First-principles data

formula; symmetry; theory; theoretical smallest direct gap [eV]
Au1 La1 O2; Cmcm; HSE06; 2.63